Simulation summary

| Compound | Symmetry | System | Method | Remark | Surface energy [J m⁻²] |
|---|---|---|---|---|---|
| Hf5Te4 | I4/m | (110) surface | r2SCAN | - | 0.5 |
| Cd<sub>5</sub>TeSe<sub>4</sub> (132) surface | No. 82 | - | r2SCAN+rVV10 | - | 0.5 |
| Sr<sub>6</sub>NbO<sub>8</sub> (311) surface | No. 225 | - | r2SCAN | may be polar | 0.8 |
| Ag<sub>16</sub>MnGe<sub>7</sub>O<sub>24</sub> (111) surface | No. 1 | - | r2SCAN | - | 0.7 |
| Sr2RhO3 | Immm | (001) surface | r2SCAN | - | 0.8 |
| La2Zn2O5 | C2/c | (11-2) surface | r2SCAN | may be polar | 1.0 |
| Cs<sub>24</sub>Pr<sub>7</sub>ScO<sub>24</sub> (31-2) surface | No. 8 | - | r2SCAN | - | 0.2 |
| MgNiGeO4 | Pnma | (201) surface | r2SCAN+U | - | 1.3 |